Calculated properties

Crystal, Symmetry, Functional, ΔHf [eV atom⁻¹]
NbNaTe2, "P6_3/mmc, #194", r2SCAN+rVV10, -0.77